| crystal | symmetry | system | functional | remark | result | measured |
|---|---|---|---|---|---|---|
| 3R-CaSi2 | R-3m | - | r2SCAN | - | density of states within about 0.2 eV of the Fermi level 0.185 states/eV per atom; mean Fermi velocity 3.975 10⁵ m/s | - |
| ordered Hf0.25Zr0.75O2 | P-4m2 | In_Hf center, 1 in 4 | PBE | - | lattice constant a 3.625 Å; lattice constant c 10.56 Å; mean distance from the doped site to its 4 nearest neighbours 2.136 Å; change in volume per atom 0.952 % | - |
| RuNiCo2Si8 | Pmm2 | - | MACE-MPA-0 (machine-learned potential) | - | bulk modulus 177 GPa | - |
| Ga5AlAsSb5 | Cm | Sn substituting for Ga (site 4 of 5), 10% Sn | WC | - | calculated gap between filled and empty levels 0.000 eV | - |
| ordered Mg0.5Zn0.5O | P-4m2 | V_Mg^0 center, 64-atom cell, from the pure elements | r2SCAN | - | formation energy 8.98 eV | - |
| monoclinic NbTe2 | C2/m | - | PBEsol | - | density of states within about 0.4 eV of the Fermi level 0.413 states/eV per atom | - |
| Bi2O2Se | I4/mmm | V_Se^0 center, 25-atom cell | PW91 | doubtful | calculated widest gap near the Fermi level 0.534 eV | - |
| wurtzite InP | P63mc | (10-10) surface plane, 7.3 Å film | PBE | - | ionization energy 5.21 eV | InP (F-43m): ionisation energy 5.85 eV |
| B1 LaSb | - | (001) surface plane, 16.1 Å film | PBEsol | - | mean distance to the nearest neighbour 3.191 Å; distance between the film's outermost nuclei 12.97 Å; shortest distance between two atoms 3.139 Å | - |
| Al4GaInN6 | Cm | - | MACE-MPA-0 (machine-learned potential) | - | formation energy -1.03 eV per atom | - |
| In6Te2Se3S | Cm | - | PBE+D3(BJ) | - | volume 30.7 Å³ per atom | - |
| rock-salt ZrN | Fm-3m | Hf substituting for Zr, 1 in 16 | r2SCAN | - | substitution energy 0.07 eV | - |
| bcc Fe | Im-3m | (001) surface, 7.1 Å film | PBE | - | work function 3.85 eV | work function 4.68 eV (bcc, single crystal, (001) face) |
| TiInAs2 | P3m1 | (11-20) surface plane, 6.3 Å film | PBEsol | - | ionization energy 4.92 eV | - |
| ThFe2CSi | Cmcm | - | PBEsol | without LO-TO splitting | highest zone-center phonon 839 cm⁻¹ | - |
| Bi2InSbTe6 | Cm | neutral Te-on-Bi antisite (site 1 of 2), 30-atom cell | vdW-DF-cx | - | density of states within about 0.4 eV of the Fermi level 0.245 states/eV per atom | - |
| Sn6CuAu5 | P-3m1 | V_Au^0 center (site 3 of 3), 36-atom cell | r2SCAN+rVV10 | doubtful | density of states within about 0.4 eV of the Fermi level 0.320 states/eV per atom | - |
| alpha-TiCl3 | R-3 | sheet, 2 layers | LDA | - | magnetic moment 0.25 μB per atom | - |
| SiGe | Imm2 | As substituting for Ge, under -1% of biaxial strain in the (001) plane ({100} on the underlying tetragonal axes), 1 in 16 | PBEsol | - | substitution energy 0.32 eV | - |
| 1T-PtSe2 | P-3m1 | - | PBE | - | density of states at the Fermi level 0.264 states/eV per atom; mean Fermi velocity 3.984 10⁵ m/s | - |
| CoNiAl2 | P21 | - | EAM (force field) | - | bulk modulus 176 GPa | - |
| NbScPTe2 | R3m | ultrathin sheet, 3 layers | LDA | - | density of states within about 0.2 eV of the Fermi level 0.710 states/eV per atom | - |
| Ge2Si3C3Sn2 | R3m | - | r2SCAN | - | density of states within about 0.4 eV of the Fermi level 0.075 states/eV per atom | - |
| PbCdSSe | R3m | (11-20) surface, 8.5 Å film | PBE | - | calculated smallest direct gap 1.893 eV | - |
| In2Ni3Sb2 | Cm | (010) surface plane, 6.1 Å film | PBE | - | work function 4.43 eV | - |
| Fe2B | I4/mcm | V_Fe^0 center, 24-atom cell | r2SCAN | - | density of states within about 0.4 eV of the Fermi level 0.472 states/eV per atom; spin polarisation near the Fermi level -31.97 %; net spin moment of the cell 33.43 μB; largest spin moment on one atom 2.554 μB | - |
| PbGe3 | P3m1 | (11-20) surface plane, 10.5 Å film | r2SCAN | - | density of states within about 0.2 eV of the Fermi level 0.287 states/eV per atom | - |
| SnZnSe2 | R3m | sheet, 1 layer | LDA | doubtful | electron affinity 5.13 eV | - |
| TaSi4C5 | P3m1 | - | GFN1-xTB (tight binding) | - | density of states within about 0.4 eV of the Fermi level 0.228 states/eV per atom | - |
| WNb | Cmme | (010) surface plane, 6.9 Å film | LDA | - | density of states within about 0.2 eV of the Fermi level 0.999 states/eV per atom | - |
| ZnMg2O3 | Immm | - | HSE06@PBE | - | calculated smallest direct gap 5.274 eV | - |
| ordered W0.5Mo0.5S2 | Cm | - | LAK | doubtful: it includes the strain energy of another functional's geometry | formation energy -0.89 eV per atom | - |